| formula | symmetry | method | mass density [g/cm3] | signed distance to the hull of all other phases (positive above) [meV per atom] | energy of cohesion [eV per atom] | DOS at E_F [per eV per atom] |
|---|---|---|---|---|---|---|
| In₂Pd₂Sc | P3̄m1 | r²SCAN | 8.13 | 6 | 4.15 | 0.32 |